Relaxed structures from a DFT study of a neutral C atom on Ge's site in clean Ge(001)-2×1, strained by −3.0% in its plane

They can include metastable forms and reference structures, such as a clean host or a free molecule. Learned potentials proposed many of the starting structures, and made any amorphous part.

A slab (CGe111H16), relaxed in r2SCAN+rVV10 with the first 32 atoms held:
128
Lattice="10.975 0 0 0 10.975 0 0 0 32.5" pbc="T T F"
H 3.304 0.56 6
H 8.791 0.56 6
H 4.928 2.184 6
H 10.415 2.184 6
H 0.56 3.304 6
H 6.047 3.304 6
H 2.184 4.928 6
H 7.671 4.928 6
H 3.304 6.047 6
H 8.791 6.047 6
H 4.928 7.671 6
H 10.415 7.671 6
H 0.56 8.791 6
H 6.047 8.791 6
H 2.184 10.415 6
H 7.671 10.415 6
Ge 4.116 1.372 7.026
Ge 9.603 1.372 7.026
Ge 1.372 4.116 7.026
Ge 6.859 4.116 7.026
Ge 4.116 6.859 7.026
Ge 9.603 6.859 7.026
Ge 1.372 9.603 7.026
Ge 6.859 9.603 7.026
Ge 0 0 8.47
Ge 5.487 0 8.47
Ge 2.744 2.744 8.47
Ge 8.231 2.744 8.47
Ge 0 5.487 8.47
Ge 5.487 5.487 8.47
Ge 2.744 8.231 8.47
Ge 8.231 8.231 8.47
Ge 1.374 1.37 9.904
Ge 6.858 1.374 9.911
Ge 4.116 4.117 9.91
Ge 9.603 4.114 9.905
Ge 1.371 6.861 9.91
Ge 6.861 6.858 9.904
Ge 4.116 9.602 9.905
Ge 9.603 9.604 9.909
Ge 2.746 0.001 11.346
Ge 0 2.74 11.341
Ge 8.231 5.485 11.346
Ge 5.487 8.228 11.342
Ge 8.23 0 11.352
Ge 5.489 2.749 11.356
Ge 2.742 5.488 11.352
Ge 0 8.234 11.355
Ge 4.115 1.371 12.792
Ge 9.607 1.374 12.791
Ge 1.366 4.109 12.786
Ge 6.862 4.124 12.801
Ge 4.118 6.862 12.791
Ge 9.6 6.854 12.789
Ge 1.376 9.61 12.794
Ge 6.854 9.597 12.786
Ge 0.001 0.004 14.24
Ge 2.732 2.736 14.232
Ge 8.246 2.753 14.237
Ge 0 5.482 14.23
Ge 5.482 5.494 14.246
Ge 2.757 8.244 14.235
Ge 8.216 8.216 14.23
Ge 5.491 10.973 14.231
Ge 1.364 1.379 15.697
Ge 6.877 1.364 15.66
Ge 4.108 4.104 15.669
Ge 9.607 4.127 15.696
Ge 1.388 6.851 15.653
Ge 6.843 6.87 15.704
Ge 4.119 9.619 15.693
Ge 9.6 9.583 15.654
Ge 2.739 0.008 17.144
Ge 5.489 2.722 17.09
Ge 2.751 5.491 17.114
Ge 8.213 5.484 17.141
Ge 0.001 8.206 17.083
Ge 8.247 10.96 17.1
Ge 0.009 2.765 17.155
Ge 5.487 8.264 17.163
Ge 1.345 9.577 18.537
Ge 4.13 1.388 18.574
Ge 9.601 1.354 18.553
Ge 6.825 4.087 18.556
Ge 1.389 4.153 18.597
Ge 4.099 6.866 18.572
Ge 9.603 6.871 18.553
Ge 6.874 9.652 18.598
Ge 8.156 2.655 19.987
Ge 2.824 2.815 20.029
Ge 5.486 5.491 20.003
Ge 10.937 5.495 20.032
Ge 2.672 8.198 20.012
Ge 8.29 8.283 20.012
Ge 0.02 10.966 19.994
Ge 5.487 0.037 20.064
Ge 1.499 1.322 21.355
Ge 9.605 3.969 21.359
Ge 6.984 6.793 21.372
Ge 4.133 9.519 21.393
Ge 1.288 6.875 21.52
Ge 9.615 9.668 21.507
Ge 6.805 1.419 21.599
Ge 4.148 4.189 21.559
Ge 0.051 2.605 22.776
Ge 5.529 8.101 22.791
Ge 2.903 0.026 22.863
Ge 8.24 5.287 22.868
Ge 2.656 5.512 22.97
Ge 10.956 8.311 22.999
Ge 8.188 10.955 22.995
Ge 5.66 3.033 23.105
C 6.884 4.348 24.04
Ge 1.27 4.033 24.32
Ge 6.791 9.473 24.347
Ge 9.348 1.615 24.368
Ge 3.956 6.976 24.399
Ge 9.391 7.034 24.399
Ge 1.459 9.716 24.394
Ge 4.038 1.672 24.485
Ge 6.112 5.973 24.879
Ge 10.111 4.898 25.098
Ge 0.534 0.872 25.192
Ge 4.744 10.441 25.173
Ge 8.052 3.438 25.592
Ge 7.625 7.724 25.978
Ge 2.254 2.522 26.051
Ge 3.108 8.718 26.051

A slab (CGe111H16), relaxed in r2SCAN+rVV10 with the first 32 atoms held:
128
Lattice="10.975 0 0 0 10.975 0 0 0 32.5" pbc="T T F"
H 3.304 0.56 6
H 8.791 0.56 6
H 4.928 2.184 6
H 10.415 2.184 6
H 0.56 3.304 6
H 6.047 3.304 6
H 2.184 4.928 6
H 7.671 4.928 6
H 3.304 6.047 6
H 8.791 6.047 6
H 4.928 7.671 6
H 10.415 7.671 6
H 0.56 8.791 6
H 6.047 8.791 6
H 2.184 10.415 6
H 7.671 10.415 6
Ge 4.116 1.372 7.026
Ge 9.603 1.372 7.026
Ge 1.372 4.116 7.026
Ge 6.859 4.116 7.026
Ge 4.116 6.859 7.026
Ge 9.603 6.859 7.026
Ge 1.372 9.603 7.026
Ge 6.859 9.603 7.026
Ge 0 0 8.47
Ge 5.487 0 8.47
Ge 2.744 2.744 8.47
Ge 8.231 2.744 8.47
Ge 0 5.487 8.47
Ge 5.487 5.487 8.47
Ge 2.744 8.231 8.47
Ge 8.231 8.231 8.47
Ge 1.372 1.371 9.904
Ge 6.86 1.373 9.911
Ge 4.116 4.116 9.911
Ge 9.602 4.115 9.904
Ge 1.372 6.86 9.91
Ge 6.859 6.859 9.903
Ge 4.115 9.603 9.904
Ge 9.604 9.603 9.91
Ge 2.744 0.001 11.344
Ge -0.001 2.742 11.341
Ge 8.229 5.486 11.341
Ge 5.486 8.229 11.341
Ge 5.491 2.748 11.357
Ge 2.743 5.487 11.354
Ge 0.002 8.233 11.356
Ge 8.232 10.974 11.353
Ge 4.113 1.371 12.789
Ge 9.608 1.375 12.79
Ge 1.365 4.109 12.789
Ge 6.866 4.124 12.8
Ge 4.12 6.863 12.791
Ge 9.596 6.854 12.786
Ge 1.378 9.61 12.796
Ge 6.854 9.596 12.787
Ge 0.005 0.009 14.239
Ge 2.735 2.736 14.232
Ge 8.246 2.751 14.239
Ge 5.49 5.498 14.242
Ge 10.963 5.479 14.228
Ge 2.757 8.242 14.238
Ge 8.22 8.218 14.229
Ge 5.484 10.97 14.228
Ge 1.368 6.857 15.645
Ge 1.375 1.375 15.701
Ge 6.864 1.368 15.655
Ge 4.108 4.114 15.661
Ge 9.611 4.115 15.705
Ge 6.853 6.867 15.705
Ge 4.123 9.612 15.699
Ge 9.597 9.596 15.651
Ge 5.478 2.728 17.086
Ge 2.735 5.495 17.091
Ge 8.218 5.478 17.146
Ge 10.972 8.223 17.082
Ge 8.238 10.971 17.092
Ge 0.024 2.757 17.163
Ge 5.497 8.257 17.164
Ge 2.744 10.974 17.153
Ge 4.076 6.867 18.548
Ge 9.619 6.869 18.547
Ge 9.605 1.344 18.552
Ge 4.131 1.39 18.58
Ge 1.415 4.147 18.599
Ge 6.818 4.082 18.557
Ge 1.348 9.573 18.554
Ge 6.887 9.652 18.598
Ge 8.184 2.674 19.975
Ge 0.013 5.522 20.014
Ge 5.411 5.455 19.968
Ge 2.689 8.2 20.021
Ge 8.288 8.262 20.002
Ge 0.001 10.947 20.007
Ge 5.504 0.049 20.059
Ge 2.817 2.791 20.055
Ge 9.593 4.057 21.322
Ge 6.835 6.843 21.291
Ge 1.411 1.363 21.384
Ge 4.096 9.592 21.397
Ge 1.347 6.858 21.55
Ge 9.642 9.6 21.526
Ge 6.853 1.42 21.586
Ge 4.149 4.157 21.602
Ge 8.229 5.488 22.705
Ge 0 2.727 22.78
Ge 5.47 8.156 22.765
Ge 2.861 0.097 22.862
Ge 2.644 5.441 23.044
Ge 0.01 8.251 23.043
Ge 8.188 10.899 22.971
Ge 5.732 3.01 23.114
C 7.01 4.333 24.026
Ge 9.499 1.426 24.369
Ge 1.177 4.044 24.444
Ge 9.492 6.811 24.353
Ge 4.059 6.901 24.379
Ge 6.849 9.398 24.358
Ge 1.546 9.629 24.424
Ge 4.101 1.628 24.489
Ge 8.682 3.684 24.926
Ge 6.266 5.968 24.924
Ge 4.815 10.383 25.193
Ge 0.723 0.8 25.281
Ge 10.428 5.14 25.939
Ge 7.809 7.695 25.957
Ge 3.211 8.629 26.047
Ge 2.348 2.537 26.059
